DFT results

With r2SCAN, we obtain for Nb6Cu4Ga3 (space group P212121, #19) a signed spin polarisation of the current (majority +, minority −) of 0.0 %, a smallest unscreened plasma frequency for any polarisation direction of 1.13 eV, a plasma frequency maximized over polarization directions of 1.39 eV, a resistivity scaling figure of merit ρ0 × λ of 42.2 10⁻¹⁶ Ω m², a resistivity × electron MFP, best axis of 35.6 10⁻¹⁶ Ω m² and a resistivity scaling figure of merit ρ0 × λ (worst axis) of 47.4 10⁻¹⁶ Ω m².
Calculations on defect chalcopyrite HgIn2Te4 (space group I-4) with strained cells' levels (r2SCAN, without spin-orbit coupling) yield a deformation potential constant for holes of 2.6 eV.
With r2SCAN, we obtain for Ti3Au2C2 (space group R-3m, #166) a magnetic moment per atom of 0.00 Bohr magnetons per atom.
Calculations on Pb4SeBr6 (space group Imm2) with r2SCAN+rVV10 yield a V/N of 30.6 Å³/atom.
With r2SCAN, we obtain for CoSi (space group P-62m, #189) a magnetic moment per atom of 0.00 Bohr magnetons per atom.
With Boltzmann equation in r2SCAN+rVV10, we obtain for BaHo2S4 (space group Pnma, #62) a BTE-calculated mean phonon thermal conductivity κph at room temperature using the r²SCAN functional of 3.67 W/(m K), a smallest eigenvalue of the κL tensor at room temperature (r2SCAN-BTE) of 2.68 W/(m K), a coherence fraction κC/(κP + κC) at room temperature in vdW-corrected r2SCAN of 5 %, a mode-averaged phonon linewidth normalized by frequency at room temperature in r2SCAN with van der Waals corrections of 1.6 % and a κL anisotropy (max/min) at room temperature from the r²SCAN phonon BTE of 2.07.
With r2SCAN+rVV10, we obtain for LaMgSb2 (space group P4/nmm, #129) a formation enthalpy of -0.92 eV per atom.
With r2SCAN, we obtain for Li2MgCl4 (space group Imma, #74) a computed Eg of 6.22 eV.